First-principles data

| compound | space group | case | theory | remark | result |
|---|---|---|---|---|---|
| α-Al₂O₃ | R3̄c | nitrogen at the oxygen position, net spin 0 μB at charge +3 and 1 μB at charge +2 | DFT-HSE06 | it has rearranged away from the named sites | (+3/+2) defect level above the top of the valence band 0.99 eV; (+3/+2) defect level below the bottom of the conduction band 7.12 eV |
| tetragonal ZrO₂ | P4₂/nmc | yttrium at the zirconium position | DFT-HSE06 | the host's gap may be too narrow; not checked against measurements | (+1/−1) defect level above the top of the valence band 1.50 eV; (+1/−1) defect level below the bottom of the conduction band 4.20 eV |
| zincite (ZnO) | - | rhodium at the zinc position, in its lowest form at each charge | DFT-HSE06 | not checked against measurements | (+2/+1) defect level above the top of the valence band 0.75 eV; d(ET − EV)/dp, +2/+1 level -12 meV/GPa; pressure coefficient of the (+2/+1) transition level relative to the conduction band, as depth below the CBM 29 meV/GPa |
| cubic Y2O3 | Ia-3 | Ge on Y's site next to interstitial O, in its lowest form at each charge | DFT-r2SCAN | not checked against measurements | (+2/+1) defect level above the top of the valence band 0.02 eV; d(ET − EV)/dp, +2/+1 level -14 meV/GPa; pressure coefficient of the (+2/+1) transition level relative to the conduction band, as depth below the CBM 41 meV/GPa |
| rhombohedral YOF | - | interstitial palladium | DD-RSH-CAM | a lower state may be missing; less sure for a partly filled d or f shell; a charge may not be stable; the host's gap may be too wide; this method missed its lab check | (+3/+2) defect level above the top of the valence band 2.24 eV; (+3/+2) defect level below the bottom of the conduction band 6.28 eV |
| monoclinic ordered Sc₀.₁₂₅Al₀.₈₇₅N | Cm | gold at the aluminum position, an ordered alloy, on the 2a site with 4 N neighbours at a mean 1.91 Å | r2SCAN with HSE06 band edges | spin-orbit coupling matters here, and is left out; less sure for a partly filled d or f shell; the carriers may be the host's own; a charge may not be stable; the host's gap may be too narrow | (+2/+1) defect level above the top of the valence band 0.52 eV; (+2/+1) defect level below the bottom of the conduction band 4.82 eV |
| an extra Ir atom in amorphous WO3 | - | mean over cells' lowest sites | r2SCAN+rVV10 on r2SCAN geometries | not checked against measurements; a learned potential made the glass; charge or spin leaves the guest in some cells; an electronic state is unsure | (+2/+1) defect level above the top of the valence band 2.18 eV |
| ordered Hf₀.₅Zr₀.₅O₂ | Pc | strontium at the hafnium position, net spin 0 μB at charge 0 and 1 μB at charge -1 | DFT-r2SCAN | one charge is never the lowest (negative U); this method missed its lab check | (0/−1) defect level above the top of the valence band 0.34 eV; (0/−1) defect level below the bottom of the conduction band 4.12 eV |
| tetragonal HfSiO₄ | I4₁/amd | complex formed by aluminum at the silicon position and aluminum at the silicon position, in its lowest form at each charge | DFT-HSE06 | the pair may not be bound; not checked against measurements | (0/−2) defect level above the top of the valence band 1.20 eV; d(ET − EV)/dp, 0/-2 level 7 meV/GPa; pressure coefficient of the (0/-2) transition level relative to the conduction band, as depth below the CBM 17 meV/GPa |
| zinc blende BAs | - | complex formed by an arsenic antisite on the boron site and beryllium at the boron position, in its lowest form at each charge | DFT-r2SCAN | not checked against measurements | (0/−1) defect level above the top of the valence band 1.26 eV; d(ET − EV)/dp, 0/-1 level 2 meV/GPa; pressure coefficient of the (0/-1) transition level relative to the conduction band, as depth below the CBM -9 meV/GPa |
| rhombohedral Bi₃SbTe₆ | R3̄m | interstitial tungsten, an ordered alloy | DFT-HSE06 | a lower state may be missing; spin-orbit coupling matters here, and is left out; less sure for a partly filled d or f shell; a charge may not be stable; this method missed its lab check | (+3/+2) defect level above the top of the valence band 0.46 eV; (+3/+2) defect level below the bottom of the conduction band 0.26 eV; (+2/+1) defect level above the top of the valence band 0.64 eV; (+2/+1) defect level below the bottom of the conduction band 0.08 eV; (+1/0) defect level above the top of the valence band 0.71 eV; (+1/0) defect level below the bottom of the conduction band 0.01 eV |
| β-Ga₂O₃ | - | complex formed by aluminum at the gallium position and a vacant oxygen site, on the O site with 3 Ga neighbours at a mean 1.91 Å and the Ga site with 6 O neighbours at a mean 2.00 Å, net spin 1 μB at charge +1 and 0 μB at charge 0, in a metastable form at charge 0 | DFT-HSE06 | one charge is never the lowest (negative U); the pair isn't bound at some charges | (+1/0) defect level above the top of the valence band 2.79 eV; (+1/0) defect level below the bottom of the conduction band 1.41 eV |
| rutile SnO₂ | - | mercury at the tin position, net spin 1 μB at charge +1 and 2 μB at charge 0 | HISS | this method missed its lab check | (+1/0) defect level above the top of the valence band 0.95 eV; (+1/0) defect level below the bottom of the conduction band 3.10 eV |
| tetragonal ordered Mg₀.₅Zn₀.₅Se | P4̄m2 | platinum at the zinc position, an ordered alloy | r2SCAN+rVV10 with HSE06 band edges | spin-orbit coupling matters here, and is left out; less sure for a partly filled d or f shell; a charge may not be stable; the host's gap may be too narrow | (+2/+1) defect level above the top of the valence band 0.03 eV; (+2/+1) defect level below the bottom of the conduction band 2.91 eV |
| cubic diamond (C) | - | substitutional hafnium, in its lowest form at each charge | DFT-r2SCAN | one charge would lose its carrier to a band | (0/−1) defect level above the top of the valence band 4.37 eV; d(ET − EV)/dp, 0/-1 level 4 meV/GPa; pressure coefficient of the (0/-1) transition level relative to the conduction band, as depth below the CBM 1 meV/GPa |
| cubic ordered Mg₀.₇₅Cd₀.₂₅Te | P4̄3m | interstitial phosphorus, an ordered alloy | DD-RSH-CAM | a lower state may be missing; spin-orbit coupling matters here, and is left out; a charge may not be stable; this method missed its lab check | (+1/0) defect level above the top of the valence band 1.58 eV; (+1/0) defect level below the bottom of the conduction band 1.77 eV; (0/−1) defect level above the top of the valence band 1.61 eV; (0/−1) defect level below the bottom of the conduction band 1.75 eV |